Ac$_2$GeBr$_2$ (space group R$\bar{3}$m, No. 166) was studied in r²SCAN+rVV10, where its band centre from the valence band top (filled shells, Ge 4p) equals -0.57 eV, its electrons per atom (filled shells, Br 4p) equals 5.3 and its band centre from the valence band top (filled shells, Br 4p) equals -4.01 eV.
Pb$_3$MnBr$_6$Cl$_2$ (space group C2/m, No. 12) was studied in r²SCAN+U+rVV10, where its band centre from the valence band top (filled shells, Br 4p) equals -1.73 eV, its electrons per atom (filled shells, Cl 3p) equals 5.5 and its band centre from the valence band top (filled shells, Cl 3p) equals -2.16 eV.
Within r²SCAN+U+rVV10, Tl$_2$VBr$_5$Cl (space group I4mm, No. 107) is found to have a band centre from the valence band top (filled shells, Br 4p) of -1.74 eV, an electrons per atom (filled shells, Cl 3p) of 5.3 and a band centre from the valence band top (filled shells, Cl 3p) of -2.67 eV.
BaGdAgTe$_2$Se (space group Cmcm, No. 63) was studied in r²SCAN+rVV10, where its band centre from the valence band top (filled shells, Gd 4f) equals -5.31 eV, its electrons per atom (filled shells, Te 5s) equals 1.8, its band centre from the valence band top (filled shells, Te 5s) equals -10.49 eV, its electrons per atom (filled shells, Te 5p) equals 4.9, its band centre from the valence band top (filled shells, Te 5p) equals -1.96 eV and its electrons per atom (filled shells, Se 4p) equals 4.9.
Within r²SCAN+rVV10, CsGdHgS3 (space group Cmcm) is found to have a band centre from the valence band top (filled shells, Hg 5d) of -6.42 eV, an electrons per atom (filled shells, S 3p) of 4.9 and a band centre from the valence band top (filled shells, S 3p) of -1.59 eV.
Within r²SCAN+rVV10, PbHgGa$_2$I$_8$ (space group C2/m, No. 12) is found to have a band centre from the valence band top (filled shells, Ga 4s) of -7.22 eV, an electrons per atom (filled shells, Ga 4p) of 1.8, an electrons per atom (filled shells, I 5p) of 5.2 and a band centre from the valence band top (filled shells, I 5p) of -1.87 eV.
Within r²SCAN+rVV10, KIn$_4$I$_5$ (space group I4/m, No. 87) is found to have a band centre from the valence band top (filled shells, I 5p) of -2.63 eV.
K$_2$MgNp$_2$Se$_6$ (space group C2/m, No. 12) was studied in r²SCAN+rVV10, where its band centre from the valence band top (filled shells, Se 4p) equals -1.55 eV.
Within r2SCAN, BaLaCuS$_3$ (space group Pnma, No. 62) is found to have a band centre from the valence band top (filled shells, Cu 3d) of -1.57 eV, an electrons per atom (filled shells, S 3p) of 5.0 and a band centre from the valence band top (filled shells, S 3p) of -2.44 eV.
Rb$_2$CaCe$_2$Se$_6$ (space group C2/m, No. 12) was studied in r²SCAN+rVV10, where its band centre from the valence band top (filled shells, Se 4p) equals -1.02 eV.
Within r2SCAN, CuAlCr$_4$Se$_8$ (space group F$\bar{4}$3m, No. 216) is found to have a band centre from the valence band top (filled shells, Se 4p) of -3.14 eV.
ordered AuInSe$_{1.5}$S$_{0.5}$ (space group C2, No. 5) was studied in r²SCAN+rVV10, where its band centre from the valence band top (filled shells, Se 4p) equals -2.47 eV, its electrons per atom (filled shells, S 3p) equals 4.7 and its band centre from the valence band top (filled shells, S 3p) equals -3.53 eV.
Within r²SCAN+rVV10, MnSn$_4$Se$_5$ (space group I4, No. 79) is found to have a band centre from the valence band top (filled shells, Se 4p) of -3.35 eV.
Within r2SCAN, Cu2CdSiS4 (space group Pmn21) is found to have a band centre from the valence band top (filled shells, S 3p) of -4.17 eV.
Tl$_4$Y$_3$NpS$_8$ (space group R$\bar{3}$m, No. 166) was studied in r²SCAN+rVV10, where its band centre from the valence band top (filled shells, Np 5f) equals -0.38 eV, its electrons per atom (filled shells, S 3p) equals 4.7 and its band centre from the valence band top (filled shells, S 3p) equals -3.07 eV.
Within r²SCAN+U+rVV10, RbMnSeCl$_6$ (space group P1, No. 1) is found to have a band centre from the valence band top (filled shells, Cl 3p) of -2.83 eV.